DFT results

Ti4Co5Cu [P4/mmm] was studied in PBEsol, where its softest optical mode frequency at q = 0 (negative if unstable) equals 68.81 1/cm. A P atom occupying a S lattice site (site 3 of 3) in Zn5S3Te2 [R3m] (1 in 12) was studied in r2SCAN+D3(BJ) (remark: doubtful), where its total spin moment per cell equals 0.003 μB and its largest on-site spin moment equals 0.000 μB.